Computed values

Calculations on ScAgCuIn [F-43m] with PBEsol yield an incompressibility of 105 GPa.

With LDA, we obtain for Ca2SCl2 [P-3m1] an incompressibility of 31 GPa.

With PBEsol, we obtain for Ta4VN5 [P-6m2] an incompressibility of 357 GPa.

With r2SCAN+D3(BJ), we obtain for Sr2AsPS6 [R3] an incompressibility of 24 GPa.

With SevenNet-l3i5 (machine-learned potential), we obtain for BaLi2SiTe3Se [Cm] an incompressibility of 27 GPa.

With HSE06, we obtain for NbMo4 [R-3m] an incompressibility of 267 GPa.

Calculations on Tl2SeI4 [I4/mmm] with optB88-vdW yield an incompressibility of 14 GPa.

With HSE06, we obtain for Ga2AsBi [I-42d] an incompressibility of 55 GPa.

With MACE-MPA-0 (machine-learned potential), we obtain for WNi2Au [P4/mmm] an incompressibility of 198 GPa.

With PBEsol, we obtain for Be2HgZn3O6 [P3m1] an incompressibility of 145 GPa.

Calculations on Ti2AgAl8 [P4/mmm] with SevenNet-0 (machine-learned potential) yield an incompressibility of 84 GPa.

With HSE06, we obtain for ordered In0.2Al0.8P [Cm] an incompressibility of 86 GPa.